{"formula": "an O vacancy with added S near the interface of Si4O5N2 on Si(001)", "case": "0.3 Å into the amorphous Si4O5N2 from interface 1", "xc": "hybrid DFT (HSE06)", "remark": "one site in one model; not checked against measurements", "passivation reaction energy (negative if exothermic) exchanging atoms with orthorhombic S8 (Fermi level at mid-gap of Si) [eV]": -0.99, "energy of passivation by H2S with release of H2 (exothermic if negative), Fermi level at mid-gap of silicon [eV]": -0.56}
{"formula": "Si dangling bond (backed by three Si) with added S near the interface of SiO2 on Si0.75Ge0.25(001) strained to Si", "case": "depth in Si0.75Ge0.25 = 0.8 Å, relative to interface 2", "xc": "HISS", "remark": "one site in one model; the site was built around H, so may be tight; a lower structure may be missing; the passivant also bonds to other atoms; the defect moves or rebonds away from this site; a nearby site is lower; not checked against measurements", "passivation reaction energy (negative if exothermic) exchanging atoms with orthorhombic S8 (Fermi level at mid-gap of Si0.75Ge0.25) [eV]": -1.14, "passivation reaction energy (negative if exothermic) from H2S, releasing H2 (Fermi level at mid-gap of Si0.75Ge0.25) [eV]": -0.64}